r²SCAN+rVV10 predicts that ZnInAlTe2Se2 (space group P1) (at 300 K) has a heat-carrier mean free path (median) of 90 nm, a median group velocity v$_g$ of the heat carriers of 1.9 km/s and a median heat-carrier lifetime of 43 ps.
r2SCAN predicts that BaV2SiO8 (space group P-3) (at 600 K) has a heat-carrier mean free path (median) of 1.2 nm, a median group velocity v$_g$ of the heat carriers of 2.6 km/s and a median heat-carrier lifetime of 0.47 ps.
r2SCAN predicts that Si(SeO$_3$)$_2$ (space group P2$_1$/c) (at 600 K) has a heat-carrier mean free path (median) of 23 nm, a median group velocity v$_g$ of the heat carriers of 3.1 km/s and a median heat-carrier lifetime of 7.1 ps.
r2SCAN gives Sr$_2$Ga$_2$S$_5$ (space group Pbca) (at 300 K) a heat-carrier mean free path (median) of 37 nm, a median group velocity v$_g$ of the heat carriers of 2.4 km/s and a median heat-carrier lifetime of 13 ps.
r2SCAN gives BaAg6O4 (space group Pnna) (at 300 K) a heat-carrier mean free path (median) of 4.5 nm, a median group velocity v$_g$ of the heat carriers of 1.0 km/s and a median heat-carrier lifetime of 3.9 ps.
r2SCAN predicts that YAlWO6 (space group P-31c) (at 300 K) has a heat-carrier mean free path (median) of 35 nm, a median group velocity v$_g$ of the heat carriers of 3.1 km/s and a median heat-carrier lifetime of 9.5 ps.
r2SCAN gives PtIn$_8$O$_8$ (space group Fm$\bar{3}$m) (at 300 K) a heat-carrier mean free path (median) of 130 nm, a median group velocity v$_g$ of the heat carriers of 2.8 km/s and a median heat-carrier lifetime of 44 ps.
r2SCAN predicts that InP$_3$O$_9$ (space group Cc) (at 600 K) has a heat-carrier mean free path (median) of 4.5 nm, a median group velocity v$_g$ of the heat carriers of 2.5 km/s and a median heat-carrier lifetime of 2.0 ps.
r²SCAN+rVV10 gives Hf$_2$SeS$_3$ (space group P$\bar{3}$m1) (at 300 K) a heat-carrier mean free path (median) of 94 nm, a median group velocity v$_g$ of the heat carriers of 2.6 km/s and a median heat-carrier lifetime of 48 ps.
r²SCAN+U predicts that BaNi(PO$_4$)$_2$ (space group P$\bar{3}$) (at 600 K) has a heat-carrier mean free path (median) of 5.7 nm, a median group velocity v$_g$ of the heat carriers of 3.0 km/s and a median heat-carrier lifetime of 2.4 ps.
r2SCAN gives Nd$_2$S$_3$ (space group Pnma) (at 600 K) a heat-carrier mean free path (median) of 11 nm, a median group velocity v$_g$ of the heat carriers of 2.4 km/s and a median heat-carrier lifetime of 4.1 ps.
r2SCAN gives LaAuSn (space group F$\bar{4}$3m) (at 600 K) a heat-carrier mean free path (median) of 28 nm, a median group velocity v$_g$ of the heat carriers of 1.8 km/s and a median heat-carrier lifetime of 10 ps.
r2SCAN gives Na$_3$Ca$_3$GaP$_4$ (space group P6$_3$mc) (at 300 K) a heat-carrier mean free path (median) of 30 nm, a median group velocity v$_g$ of the heat carriers of 3.0 km/s and a median heat-carrier lifetime of 9.7 ps.
r2SCAN gives SrBi$_2$O$_6$ (space group P6$_3$/mcm) (at 300 K) a heat-carrier mean free path (median) of 51 nm, a median group velocity v$_g$ of the heat carriers of 2.2 km/s and a median heat-carrier lifetime of 18 ps.
r2SCAN predicts that FeAl$_3$ (space group P4$_2$/mnm) (at 300 K) has a heat-carrier mean free path (median) of 46 nm, a median group velocity v$_g$ of the heat carriers of 4.5 km/s and a median heat-carrier lifetime of 9.5 ps.
r²SCAN+U predicts that FeSn(PO4)2 (space group P21/m) (at 300 K) has a heat-carrier mean free path (median) of 52 nm, a median group velocity v$_g$ of the heat carriers of 2.9 km/s and a median heat-carrier lifetime of 17 ps.